First-principles data

Zr15TiO32 (P1) by r2SCAN meta-GGA → r2SCAN high-frequency relative permittivity 4.96
LaCO (C2/m) by r2SCAN meta-GGA → r2SCAN high-frequency relative permittivity 4.37
monoclinic copper germanium sulfide (Cc, No. 9) by r2SCAN meta-GGA → r2SCAN high-frequency relative permittivity 11.52
ferroelectric LiNbO3 (R3c) by r2SCAN meta-GGA → r2SCAN high-frequency relative permittivity 4.90; vs expt.: electronic permittivity 4.5 (single crystal, at 1060 nm, square of refractive index at 1.06 um)
tetragonal Mg2HgZnTe4 (magnesium mercury zinc telluride) (I-42m, No. 121) by r2SCAN meta-GGA → r2SCAN high-frequency relative permittivity 7.08
Sr-åkermanite (strontium magnesium disilicate) (P-421m, No. 113) by r2SCAN meta-GGA → r2SCAN high-frequency relative permittivity 2.72
La3AlSe6 (Cmc21) by r2SCAN meta-GGA → r2SCAN high-frequency relative permittivity 6.25
triclinic Ga2AlAsSe3 (P1, No. 1) by r2SCAN meta-GGA → r2SCAN high-frequency relative permittivity 7.65
monoclinic C4S2F12 (P21/c, No. 14) by r2SCAN meta-GGA → r2SCAN high-frequency relative permittivity 2.27
cubic In27SbP26 (F-43m, No. 216) by r2SCAN meta-GGA → r2SCAN high-frequency relative permittivity 9.83
scheelite-type calcium molybdate by r2SCAN meta-GGA → r2SCAN high-frequency relative permittivity 3.65
rhombohedral La4Ti3O12 (lanthanum titanium oxide) (R-3, No. 148) by r2SCAN meta-GGA → r2SCAN high-frequency relative permittivity 5.50
orthorhombic SrSn2O3 (strontium tin oxide) (Pcca, No. 54) by r2SCAN meta-GGA → r2SCAN high-frequency relative permittivity 3.91
orthorhombic CaGaAlSe4 (calcium gallium aluminum selenide) (Ama2, No. 40) by r2SCAN meta-GGA → r2SCAN high-frequency relative permittivity 5.82
monoclinic Sr2P2S6 (P21/c, No. 14) by r2SCAN meta-GGA → r2SCAN high-frequency relative permittivity 4.53
monoclinic TlAsO2 (Cc, No. 9) by r2SCAN meta-GGA → r2SCAN high-frequency relative permittivity 4.63